Computed values

* WSi₂ (tungsten disilicide) [I4/mmm, No. 139], diffusion of interstitial iron: PBEsol on r2SCAN geometries transition-state iron magnetic moment 0 Bohr magnetons